Simulation summary

Crystal  Space group  Case  Method  Minimum N-Si distance [Å]  Minimum N-V distance [Å]  Distance from N to the nearest ideal Si lattice site [Å]
vanadium disilicide  P6₂22  Nᵢ center, lowest-energy site, N coordinated by 2 Si and 3 V  r²SCAN  1.71  1.87  1.39